Calculated properties

According to HSE06-D3(BJ)//r2SCAN+rVV10, the reaction [C2H5O]* + Mo(PhEt)2 → [C2H5O]Mo(PhEt)* + PhEt (Mo(PhEt)2 = bis(ethylbenzene)molybdenum) at a full inhibitor layer of ethanol (bound by EtOH + OH* → C2H5O* + H2O; 5.4 per nm²), less one molecule per cell, on amorphous Al2O3 with 7.2 OH per nm² (1.11 nm² cell) (remark: not checked against measurements; crowded by its periodic images; from a constrained structure, not a true saddle; one patch of a glass that a learned potential made; the slab has a lower form; the top may be a constrained point on the way into the layer) has an activation energy from the adsorbed state of 3.18 eV.
According to transition-state theory on r2SCAN+rVV10, the reaction B (adatom) + Si (top layer) → B (top layer) + Si (adatom) (an adatom's exchange into the top layer) on clean Si0.75Ge0.25(001)-(2×1) strained to Si (−1.0%) (surface supercell of 2.36 nm²) (remark: not checked against measurements; one random arrangement of the alloy) has a log10 k (k in s⁻¹) at 400 °C of 5.5, a log10 k (k in s⁻¹) at 600 °C of 7.2, a log10 k (k in s⁻¹) at 800 °C of 8.4 and a log10 k (k in s⁻¹) at 1000 °C of 9.1.
At the rev-vdW-DF2 level, CH3CHOH(ads) → CH3CHO(ads) + H(ads) on the Mo(110) surface (remark: this method missed its lab check) shows an E_TS − E_IS, with the adsorbed reactant as initial state of 0.54 eV.
At the r2SCAN+rVV10 level, the reaction Hf(NEtMe)4 → C12H31HfN4* + H* (by C-H scission; Hf(NEtMe)4 = tetrakis(ethylmethylamido)hafnium) at a full inhibitor layer of acetic acid (bound by AcOH → C2H3O2* + ½ H2; 7.4 per nm²), less one molecule per cell, on bare W(110) (1.48 nm² cell) (remark: not checked against measurements; an unconfirmed saddle) shows a transition-state energy relative to the separated reactants of 1.25 eV, an activation energy from the adsorbed state of 1.85 eV and a ΔE_TS = E_TS(with inhibitor) − E_TS(without inhibitor), best site on each surface of 4.66 eV.